Computed values

Task: estimate the HSE06 result for a P dopant on an O site (site 3 of 3) in monoclinic MoInO4F in C2/m (1/16 substitution).
Answer: lattice parameter a 9.251 Å, cell parameter along the b axis 7.142 Å, cell parameter along the c axis 9.000 Å, average distance from the impurity site to its closest neighbour 2.344 Å and relative change in volume per atom 2.727 %